First-principles data

1. cubic nickel disilicide (Fm-3m), point defect Zn_{Ni}: optB86b-vdW on r²SCAN geometries (remark: not checked against measurements) Zn impurity formation energy, referenced to bulk Zn and bulk Ni 2.96 eV
2. tetragonal Ru2Al3 (I4/mmm), point defect Bi_{Ru}, element-rich limits at μi = μi(pure element) or where a vacancy formation energy reaches zero, other compounds neglected: PBEsol on r²SCAN geometries (remark: not checked against measurements) heat of solution of bulk bismuth at the Ru-rich limit 4.05 eV, heat of solution of bulk bismuth at the Al-rich limit 2.37 eV
3. ZrSi2 (Cmcm), Y on Si's site, the lowest of the inequivalent sites, rich limits set by the pure elements or spontaneous vacancies, ignoring other compounds: PBEsol on r²SCAN geometries (remark: not checked against measurements) heat of solution of bulk yttrium at the Zr-rich limit 0.91 eV, heat of solution of bulk yttrium at the Si-rich limit 2.05 eV
4. hexagonal molybdenum monocarbide (P-6m2), point defect Ge_{C}, element-rich limits at μi = μi(pure element) or where a vacancy formation energy reaches zero, other compounds neglected: RPBE on r²SCAN geometries (remark: not checked against measurements) heat of solution of bulk germanium at the Mo-rich limit 3.48 eV, heat of solution of bulk germanium at the C-rich limit 3.85 eV
5. cubic platinum dialuminide (Fm-3m), point defect Si_{Al}, element-rich limits at μi = μi(pure element) or where a vacancy formation energy reaches zero, other compounds neglected: RPBE on r²SCAN geometries (remark: not checked against measurements) heat of solution of bulk silicon at the Pt-rich limit -0.86 eV, heat of solution of bulk silicon at the Al-rich limit 0.46 eV
6. tetragonal dititanium nitride (P42/mnm), V_N–I complex, I coordinated by 8 Ti + 3 N, Ti host atoms displaced from ideal positions, incl. vacancy formation energy, I supplied by HI with H2 given off, removed N referred to pure N: RPBE on rescaled r²SCAN geometries (remark: not checked against measurements) dissolution energy neglecting zero-point vibrations 9.55 eV, heat of solution with the ZPE correction calculated in r2SCAN 9.58 eV
7. amorphous Y2Si2O7, one triplet O2 molecule, at one cell's lowest site, centred 2.36 Å from the nearest atom of the undisturbed glass, closest contact O to Y 2.55 Å: r²SCAN on r²SCAN+rVV10 geometries (remark: not checked against measurements; a learned potential made the glass; the search can miss sites where the gas takes an electron or reacts) solution energy (relative to the free gas, negative if bound) 0.45 eV
8. tetragonal Ta4N5 (I4/m), point defect Ni_{Ta}: RPBE on r²SCAN geometries (remark: not checked against measurements) Ni impurity formation energy, referenced to bulk Ni and bulk Ta 3.04 eV
9. IrAl (Pm-3m), Zr on Al's site: PBEsol on r²SCAN geometries (remark: not checked against measurements; a structure wasn't relaxed in its final electronic state) Zr impurity formation energy, referenced to bulk Zr and bulk Al 0.92 eV
10. a-SiOₓ with x = 1.5 and one extra Rh atom, charge state +3, EF at midgap, averaged over the lowest-energy site of each cell: HSE06 on r²SCAN geometries (remark: not checked against measurements; the glass is a bond-switching model; the glass settled further in some cells) E_sol (ref. free Rh atom) 2.26 eV
11. tetragonal molybdenum disilicide (I4/mmm), point defect H_{i}, energetically preferred site, H with 2 Si and 2 Mo neighbors, referenced to H2 gas: PBEsol on rescaled r²SCAN geometries (remark: not checked against measurements) dissolution energy neglecting zero-point vibrations 0.98 eV, heat of solution with the ZPE correction calculated in r2SCAN 1.07 eV
12. cubic ruthenium monosilicide (Pm-3m), point defect Pd_{Si}, element-rich limits at μi = μi(pure element) or where a vacancy formation energy reaches zero, other compounds neglected: optB86b-vdW on r²SCAN geometries (remark: not checked against measurements; may not be converged with the cell's size) heat of solution of bulk palladium at the Ru-rich limit 1.04 eV, heat of solution of bulk palladium at the Si-rich limit 1.64 eV
13. hexagonal titanium diboride (P6/mmm), point defect Fe_{B}, element-rich limits at μi = μi(pure element) or where a vacancy formation energy reaches zero, other compounds neglected: RPBE on r²SCAN geometries (remark: not checked against measurements; may not be converged with the cell's size) heat of solution of bulk iron at the Ti-rich limit 3.22 eV, heat of solution of bulk iron at the B-rich limit 4.78 eV
14. GeSe2 glass, one He atom, lowest-energy site in one cell, centered 3.45 Å from the nearest atom of the pristine glass, shortest contact He–Se 3.47 Å: PBE0-D3(BJ) on r²SCAN+rVV10 geometries (remark: not checked against measurements; a learned potential made the glass) solution energy (relative to the free gas, negative if bound) -0.03 eV
15. orthorhombic iridium monosilicide (Pnma), point defect Mg_{Ir}: RPBE on r²SCAN geometries (remark: not checked against measurements) Mg impurity formation energy, referenced to bulk Mg and bulk Ir 0.66 eV
16. tetragonal titanium trialuminide (I4/mmm), V_Ti–S complex, S coordination: 3 Ti + 9 Al, one Al shifted from Al site to Ti site, includes vacancy creation, S source: H2S (H2 evolved), reference for removed Ti: pure element: PBEsol on rescaled r²SCAN geometries (remark: not checked against measurements) dissolution energy neglecting zero-point vibrations 1.80 eV, heat of solution with the ZPE correction calculated in r2SCAN 1.71 eV
17. a-SiOₓ with x = 1.75 and one extra Mg atom, charge state +1, EF at midgap, averaged over the lowest-energy site of each cell: r²SCAN+rVV10 on r²SCAN geometries (remark: not checked against measurements; the glass is a bond-switching model) dissolution energy relative to bulk Mg 1.21 eV, E_sol (ref. free Mg atom) -0.60 eV
18. an extra Ir atom in amorphous Hf2Si2O5N2, charge -1, Fermi level at mid-gap, mean over cells' lowest sites: HSE06 on r²SCAN geometries (remark: not checked against measurements; a learned potential made the glass) E_sol (ref. free Ir atom) -3.42 eV
19. ZrC (Fm-3m), Mn on Zr's site: RPBE on r²SCAN geometries (remark: not checked against measurements) Mn impurity formation energy, referenced to bulk Mn and bulk Zr 3.59 eV
20. hexagonal niobium diboride (P6/mmm), point defect Ag_{i}: RPBE on r²SCAN geometries (remark: not checked against measurements; it pushes an atom of B off its site) dissolution energy of Ag, referenced to bulk Ag 9.30 eV
21. hexagonal zirconium (P63/mmc), point defect Li_{i}: PBEsol on r²SCAN geometries (remark: not checked against measurements) dissolution energy of Li, referenced to bulk Li 2.43 eV
22. Pd2Si (P-62m), Ge on Pd's site, the lowest of the inequivalent sites: PBEsol on r²SCAN geometries (remark: not checked against measurements) Ge impurity formation energy, referenced to bulk Ge and bulk Pd 1.71 eV
23. NbC (Fm-3m), Mn on Nb's site: RPBE on r²SCAN geometries (remark: not checked against measurements; the ideal crystal is unstable in this method) Mn impurity formation energy, referenced to bulk Mn and bulk Nb 2.27 eV
24. orthorhombic dimolybdenum carbide (Pbcn), point defect Mg_{i}: PBEsol on r²SCAN geometries (remark: not checked against measurements) dissolution energy of Mg, referenced to bulk Mg 5.70 eV